DFT results

compound & system & method & remark & transition level below conduction band (+1/0) [eV] & transition level below conduction band (0/-1) [eV] & transition level above valence band (+1/0) [eV] & transition level above valence band (0/-1) [eV] \\
\hline
amorphous indium gallium oxide (1:5 In:Ga) with one O replaced by N & at an O site originally bonded to Ga at 1.83 Å, Ga at 1.95 Å, Ga at 1.95 Å & r2SCAN & a learned potential made the glass; not checked against measurements, and a related check on crystals missed; a single hole may be bound too weakly; one site in one model & 0.89 & 0.20 & 1.15 & 1.84 \\